Simulation summary

Formula  Space group  Case  Functional  Remark  Energy of formation [eV]
Y₂ScCu₃  P4/mmm, #123  neutral missing Y atom (v_Y), 24-atom supercell, elemental reference states  DFT (r2SCAN)  doubtful  2.11
MgPt₃  Cmmm, #65  neutral Mg-on-Pt antisite (Mg_Pt) (next to 2 Mg and 10 Pt), 32-atom host supercell, Pt-rich regime  hybrid DFT (HSE06)  doubtful: it includes the strain energy of another functional's geometry  1.06
Ba₂MnZn₂As₂O₂  I4/mmm, #139  neutral Ba-on-Mn antisite (Ba_Mn), 36-atom supercell, elemental reference states  hybrid DFT (HSE06)  doubtful: it includes the strain energy of another functional's geometry  1.27
In₈P₆AsSb  Amm2, #38  neutral Sb-on-In antisite (Sb_In) (next to 1 As, 2 P and 1 Sb), 32-atom supercell, elemental reference states  DFT (r2SCAN)  -  2.24
YPt2Zn  P4/mmm  neutral Zn-on-Y antisite, 32-atom cell, from the pure elements  r2SCAN+SOC  -  2.21
Ca₂Ir₄Ga₃Sn  P-4m2, #115  neutral Ga self-interstitial (Gaᵢ), 30-atom supercell, elemental reference states  TM  doubtful: it includes the strain energy of another functional's geometry  0.45
Ga₄AlN₂As₃  R3m, #160  neutral missing N atom (v_N) (next to 4 Ga), 30-atom supercell, elemental reference states  MACE-MPA-0 (machine-learned potential)  -  0.87
AgZn₂GaO₄  I-42m, #121  neutral missing Ag atom (v_Ag), 32-atom supercell, elemental reference states  SevenNet-0+D3(BJ) (machine-learned potential)  -  0.33
V₂Mo  Fd-3m, #227  neutral vanadium-on-Mo antisite, 24-atom host supercell, Mo-rich regime  DFT (LDA)  doubtful: it includes the strain energy of another functional's geometry  0.13
Ca₂BiSbO₆  R3, #146  neutral Ca-on-Sb antisite (Ca_Sb), 40-atom supercell, elemental reference states  optB86b-vdW  doubtful: it includes the strain energy of another functional's geometry  0.25
Sc₂Pd₂Sn  R-3m, #166  neutral missing Sn atom (v_Sn), 35-atom supercell, elemental reference states  DFT (r2SCAN)  -  3.33
Sc₃Cd₂InO₈  Cm, #8  neutral interstitial Li atom (Liᵢ), 28-atom supercell, elemental reference states  hybrid DFT (HSE06)  doubtful: it includes the strain energy of another functional's geometry  0.03
Pt₃Cu₈  C2/m, #12  neutral Cu-on-Pt antisite (Cu_Pt) (next to 11 Cu and 1 Pt), 33-atom host supercell, Pt-rich regime  PET-MAD-S 1.6 (machine-learned potential)  -  0.66
Ti₅Te₈  C2/m, #12  neutral missing Te atom (v_Te) (site 2 of 3), 26-atom host supercell, Te-rich regime  hybrid DFT (HSE06)  doubtful: it includes the strain energy of another functional's geometry  2.57
CaTi₂IrO₈  Cmmm, #65  neutral Ir-on-Ti antisite (Ir_Ti), 24-atom supercell, elemental reference states  DFT (r2SCAN)  -  6.87
GaAlBP₃  Cm, #8  neutral missing Ga atom (v_Ga) (site 2 of 2), 36-atom supercell, elemental reference states  PET-MAD-S 1.6 (machine-learned potential)  -  4.39